Within HSE06-D3(BJ)//r2SCAN+rVV10, the reaction O-H* + ZrCl4 → O-ZrCl3* + HCl (first ligand exchange) on α-cristobalite SiO2(101) with 4.9 single Si-OH groups per nm² (1.63 nm² cell) (remark: not checked against measurements) is found to have an adsorption energy prior to reaction, negative for binding of -1.22 eV, an energy of the separated products relative to the separated reactants of -0.50 eV, an energy of the separated products relative to the separated reactants, at the best site found of -0.72 eV, an energy of reaction from isolated reactants to adsorbed products, before any product desorbs of -0.68 eV and a desorption energy of the gas-phase product of 0.17 eV.
The etch step F2(g) → F (on a further Si) + F (on its neighbour Ge and a further Si), with the surface's Ge-Si parted (the first reaction of F2 near the Si-Ge dimer bond of (*Ge)2(*GeF)SiF; Ge in place of three of the site's Si neighbours) on Si(100)(2×1)-F, one F atop each dimer atom (1.18 nm² cell) was studied in RPBE//r2SCAN+rVV10 (remark: not checked against measurements), where its pre-reaction adsorption energy, negative for a bound state equals 0.26 eV and its E(product) − E(separated reactants) equals -4.91 eV.